Simulation summary

Task: estimate the r2SCAN+rVV10 on rescaled rev-vdW-DF2 geometries result for subsurface N migration toward the (10-11) surface of Ru (1.5 N atoms/nm², from the most stable subsurface site within 2.15 Å of the surface to the most stable surface site) (remark: the same calculation in rev-vdW-DF2 missed its lab check).
Answer: overall activation barrier E_a (not ZPE-corrected) 0.18 eV